{"compound": "Pb7CuSn8Te16", "space_group": "P1", "method": "HSEsol", "volume [A^3/atom]": 32.0}
{"compound": "LiEu4B3N6", "space_group": "Im-3m", "system": "neutral nitrogen vacancy, N-rich", "method": "DFT-r2SCAN", "formation energy E_f [eV]": 3.55}
{"compound": "CaHg2Se2S", "space_group": "Cmc21", "method": "DFT-HSE06", "calculated band gap [eV]": 1.57}
{"compound": "SnGeSi2", "space_group": "I-42d", "method": "DFT-HSE06", "calculated minimum direct band gap [eV]": 1.21, "calculated band gap including spin-orbit coupling [eV]": 0.97}